Calculated properties

A free-standing (100) slab, 0.69 nm thick, of cubic ScAl2 (Fd-3m) (7 atomic planes, Al termination top and bottom, 300 K, I ∥ the less conductive in-plane <110> axis) was studied in RPBE on rescaled r²SCAN geometries (remark: not checked against measurements; the relaxation wasn't fully converged; functionals differ widely on its moments), where its ballistic conductance per unit width G/W equals 3.17 G₀/nm, its ballistic conductance per unit area equals 0.351 ×10¹⁵ S/m², its per-area ballistic conductance ratio (G/A)/(G/A)_bulk equals 0.658, its conductivity relative to bulk at the same constant relaxation time equals 0.490 and its relative contribution of the majority spin channel to the total ballistic conductance equals 55 %. Within detailed balance with unit sticking on rev-vdW-DF2, Ir(CH2CHCHCH2)Cp adsorbed on Ir(100) (remark: this method missed its lab check on binding energies) is found to have a log10 of the desorption rate constant in s⁻¹ at 200 °C of 1.4, a log10 of the desorption rate constant in s⁻¹ at 300 °C of 4.1 and a log10 of the desorption rate constant in s⁻¹ at 400 °C of 6.0. Within HSE06 on r²SCAN geometries, an O atom (of a hydroxyl; neighbours Ga at 1.97 Å (which has 5 O), Ga at 1.97 Å (5 O); H at 0.974 Å; 0.97 Å from the defect) at interstitial H (charge +1; as a hydroxyl; nearest metals Ga at 2.4 Å, Ga at 2.5 Å, Ga at 2.9 Å, Ga at 2.9 Å and In at 3.4 Å) in amorphous In-Ga-Zn oxide (In:Ga:Zn = 2:3:1) (remark: such values missed their lab check; a learned potential made the glass) is found to have a C_Q(¹⁷O) of -6.00 MHz and a quadrupolar asymmetry parameter ηQ of 0.80. An In atom (bonded to 5 O at 2.00 to 2.18 Å) (the higher in coupling of 2 such) in amorphous In-Ga oxide (In:Ga = 2:1) (defect-free, quenched sample 8) was studied in LAK on r²SCAN geometries (remark: such values missed their lab check, which had only other elements; a learned potential made the glass), where its ¹¹⁵In C_Q equals 145 MHz. W substituting for Ti at the coincidence interface of C54 TiSi2(001) with two sheets of graphene (most stable site, one solute atom per 0.59 nm², matched at 1:4 surface cells, rotated by 0.1°, graphene strained by -2.8% and -3.4%, with a the shortest axis and c the longest) was studied in r²SCAN+rVV10 (remark: an idealized interface, with no sites tried inside the graphene), where its r_min(W–Si) measured from the solute equals 2.54 Å, its r_min(W–Ti) measured from the solute equals 3.15 Å, its Bader charge of the W solute equals 0.11 e and its tungsten solute atomic volume from Voronoi analysis equals 13.6 Å3. Boron trapped by the nitrogen vacancy in tetragonal AlTiN2 (I41/amd) (B coordinated by 3 Ti and 3 Al) was studied in RPBE on rescaled r²SCAN geometries (remark: not checked against measurements), where its binding energy of interstitial boron to the vacancy excluding ZPE (positive for attraction) equals 5.18 eV and its zero-point-corrected vacancy binding energy E_bind of interstitial B (ZPE from r2SCAN, positive when binding is favorable) equals 5.19 eV. a regular Si-O bond near the Hf0.5Zr0.5O2(100) (orthorhombic)/SiO2 (amorphous) interface (0.1 Å into the amorphous SiO2 from interface 2, total charge 0, reaction: among the atoms of Si-O + H2, a step that breaks Si-O and H-H and forms Zr-O, Si-H and O-H) was studied in r2SCAN (remark: one path at one site in one model; not checked against measurements), where its initial-state energy relative to the isolated neutral site and gas-phase H2 equals -0.05 eV and its EFS − E(site⁰) − E(H2, gas) equals 1.83 eV. Within HSE06, Al on the dangling-bond Si site of N_2O≡Si•, near the Si4O5N2-on-Si(001) interface (a-Si4O5N2 side of interface 1, d = 1.9 Å) (remark: one site in one model; shallow levels aren't counted) is found to have a stable defect charge state q from VBM to CBM of Si of 0.00 e. layered hexagonal (held flat) ZnO with Ca on 8.33% of the cation sites (clamped to the wurtzite phase's (0001) plane at -2% biaxial strain, one quasi-random Zn44Ca4O48 cell) was studied in LDA (remark: not checked against measurements), where its ΔE relative to the wurtzite film equals 320.4 meV per formula unit. Within r²SCAN+rVV10, the reaction AsH3(g) → AsH2* + H* (dissociative adsorption; AsH2 goes to the Al atom and H to the N atom) at two top atoms that face each other across a trough (bare Al and bare N) on clean AlN(10-10) (1.23 nm² cell) is found to have a zero-point energy correction to the activation barrier from the adsorbed state of -0.08 eV, a zero-point energy correction to the transition-state energy relative to the separated reactants of -0.01 eV, a vibrational zero-point contribution to the adsorption energy ΔE_ads in the pre-reaction complex of 0.07 eV and a ΔZPE_rxn (separated reactants → product) of 0.10 eV. the gas-phase protolysis MoH2(EtCp)2 + HI → MoH(EtCp)2I + H2 was studied in transition-state theory with Eckart tunneling on r²SCAN-D4//ωB97X-D3(BJ) (remark: the same calculation in ωB97M-V missed its lab check on rates), where its log10(k∞/cm³ molecule⁻¹ s⁻¹) at 100 °C equals -22.9, its log10(k∞/cm³ molecule⁻¹ s⁻¹) at 200 °C equals -20.9, its log10(k∞/cm³ molecule⁻¹ s⁻¹) at 300 °C equals -19.6 and its log10(k∞/cm³ molecule⁻¹ s⁻¹) at 400 °C equals -18.6. Within r2SCAN, substitutional Cl on the O site in amorphous In-Ga-O (In:Ga = 3:1) (in place of an O atom that had two Ga neighbors at 1.84 and 1.88 Å and one In neighbor at 2.18 Å) (remark: a learned potential made the glass; not checked against measurements; one site in one model) is found to have a Fermi level, counted upwards from the conduction band minimum, at which the ion takes two electrons and parts into a neutral O vacancy and a distant ion (charge +1) of 0.93 eV.